Simulation summary

Ga2BSbAs2 in P3m1; mBJ; electron effective mass: 0.22 m_0
vacancy-ordered double perovskite cesium tin(IV) chloride, (110) biaxial strain, ε_∥ = -3%, ε_⊥ = 0; DFT (PBE); electron effective mass: 0.61 m_0
HfTiO4 in Cmmm, +1.6% equibiaxial strain in (001); GLLB-SC; electron effective mass: 1.20 m_0
strontium lanthanum gallate (SrLaGaO4) in I4mm, +1.5% equibiaxial strain in (110); WC; electron effective mass: 0.72 m_0